Simulation summary

crystal & space group & case & method & remark & result \\
\hline
MgPdCuO4 & Imma, #74 & Zn_Cu, sublattice concentration 1/4 & SCAN+rVV10 & - & total spin magnetic moment of the cell 3 Bohr magnetons; largest local spin magnetic moment μ_spin 0.683 Bohr magnetons \\
Mg12RhIn3 & P4/mmm, #123 & Pb_In (site 2 of 2), sublattice concentration 1/6 & optPBE-vdW & doubtful: it includes the strain energy of another functional's geometry & substitution energy E_sub 0.05 eV \\